Computed values

rev-vdW-DF2 run on bilayer van der Waals heterostructure of HfS2 on GaS in the antiparallel AbbA BaC configuration, sites lettered from the bottom, anions in capitals, strained to a common lattice (remark: not checked against measurements; sensitive to the choice of valence shells) finished: interlayer distance between facing atomic planes = 3.114 Å